Computed values

Q: What does PBEsol give for the (001) Au8InSn2 surface (space group C2/m) (6.4 Å thick film)?
A: The surface energy is 0.7 J/m2.

Task: estimate the r²SCAN result for the (110) surface of rock-salt GaTe (space group Fm-3m) (6.1 Å film).
Answer: surface energy 0.5 J/m2

Task: estimate the rev-vdW-DF2 result for the (001) surface of WRu2 (space group I41/amd) (17.6 Å film) (remark: doubtful: it includes the strain energy of another functional's geometry).
Answer: surface energy 3.5 J/m2

Task: estimate the mBEEF result for the (100) Ti2Se surface (space group C2/m) (6.9 Å thick film) (remark: doubtful: it includes the strain energy of another functional's geometry).
Answer: surface energy 0.9 J/m2

Q: What does HSE06 give for the (0001) surface of Bi3Se3O (space group P63/m) (9.0 Å film) (remark: doubtful: it includes the strain energy of another functional's geometry)?
A: The surface energy is 0.2 J/m2.

Q: What does r²SCAN give for the (110) CrRh8 surface (space group I4/mmm) (11.3 Å thick film)?
A: The surface energy is 2.5 J/m2.

Task: estimate the rMS-RPBEl result for the (100) face of TiB (titanium monoboride) (space group Cmcm) (6.5 Å thick film) (remark: doubtful: it includes the strain energy of another functional's geometry).
Answer: surface energy 3.3 J/m2

Task: estimate the HISS+SOC result for the (100) zircon-type lutetium orthovanadate surface (7.0 Å thick film) (remark: doubtful: it includes the strain energy of another functional's geometry).
Answer: surface energy 0.6 J/m2

Q: What does PET-OMat-S (machine-learned potential) give for the (100) surface of NiSi (space group Pmmn) (8.8 Å film)?
A: The surface energy is 1.6 J/m2.

Task: estimate the r²SCAN result for the (100) surface of HfTiZnGa (space group I-4m2) (8.2 Å film).
Answer: surface energy 1.8 J/m2

Task: estimate the optB88-vdW result for the (10-10) surface of PtAgBi2 (space group P-3m1) (3.8 Å film) (remark: doubtful: it includes the strain energy of another functional's geometry).
Answer: surface energy 0.5 J/m2

Q: What does vdW-DF-C09 give for the (110) surface of AuCu2Zn (space group Pmm2) (10.8 Å film) (remark: doubtful: it includes the strain energy of another functional's geometry)?
A: The surface energy is 1.7 J/m2.